r2SCAN+rVV10 gives Ca2GeTe3 (Immm) an average electron effective mass of 0.14 m₀.
r2SCAN meta-GGA predicts that Ca5Sn3H (I4/mcm) has a d ln M/d ln V of 2.77 and a K of 39.1 GPa.